Computed values

PET-OMat-S (machine-learned potential) gives Sc3S4 (space group C2/m, no. 12) (remark: without LO-TO splitting) a highest zone-center phonon of 335 cm⁻¹.
r2SCAN+D3(BJ) predicts that C3H5N9 (space group P-1) (at 4.5 GPa) has a longest distance from H to its first shell of neighbours of 1.088 Å and a change in volume of -15.93 %.
r2SCAN+D3(BJ) gives WMo2SnSe8 (space group P3m1) a density of states within about 0.4 eV of the Fermi level of 0.146 states/eV per atom, a shear modulus (Hill average) of 25.42 GPa, a Young's modulus (Hill average) of 63.97 GPa, an elastic constant C11 of 141.2 GPa, an elastic constant C12 of 30.46 GPa and an elastic constant C13 of 17.24 GPa.
HSE06 hybrid DFT predicts that B3 BeSe (-2% biaxial strain in the (111) plane) has a volume of 16.5 Å³ per atom.
DFT (PBEsol) predicts that Heusler MnCo2Ge (+1% biaxial strain in the (111) plane) has a magnetic moment of 1.25 μB per atom. Measurements on unstrained MnCo2Ge (Heusler, Fm-3m) find a saturation moment per atom of 1.23 μB.
HSE06 hybrid DFT gives beta-cristobalite SiO2 (space group I-42d, no. 122) (+2.25% shear strain between [100] and [001]) (remark: doubtful) a hole mass (harmonic mean over directions) of 2.450 m_e.
PET-OMAD-S (machine-learned potential) predicts that Nb2MoO6 (space group P3, no. 143) has a highest zone-centre vibration of the computed cell of 718.7 cm⁻¹ and an energy relative to the P-31m order with 67% unlike pairs of -59.00 meV/atom.
r2SCAN meta-GGA predicts that ZnNiO2 (space group R3m, no. 160) (spins parallel) has a density of states within about 0.4 eV of the Fermi level of 0.351 states/eV per atom, a spin polarisation near the Fermi level of -97.75 % and a largest spin moment on one atom of 1.610 μB.
SevenNet-0 (machine-learned potential) gives Ag2ZnCl4 (space group Ama2) a volume of 29.8 Å³ per atom.
optB88-vdW gives Sn2ZnSb2 (space group P3m1, no. 156) a volume of 30.0 Å³ per atom.
HISS predicts that C4H6N4O3S2 (space group P-1) (at 1 GPa) (remark: doubtful) has a hole mass (harmonic mean over directions) of 7.063 m_e.
MS1 gives Pb2FeAsO6 (space group Fm-3m, no. 225) (remark: not the ground state) a largest spin moment on one atom of 4.095 μB.
r2SCAN meta-GGA gives ordered Ga2.5Al0.5BN4 (space group P3m1, no. 156) a hole mass (harmonic mean over directions) of 0.660 m_e.
HSE06 hybrid DFT predicts that SnHg2Mg3Se6 (space group C2, no. 5) (remark: doubtful: it includes the strain energy of another functional's geometry) has a formation energy of -0.77 eV per atom.
r2SCAN meta-GGA gives Cu3Au-type PtNi3 (+1% biaxial strain in the (111) plane) a magnetic moment of 0.71 μB per atom. In experiments on unstrained PtNi3 (Cu3Au type (L1_2), ordered, Pm-3m), the saturation moment per atom is 0.38 μB (annealed, ordered; extrapolated to 0 K).
QSGW gives Ag5S2Cl (space group C2/m, no. 12) a computed smallest direct gap of 3.500 eV.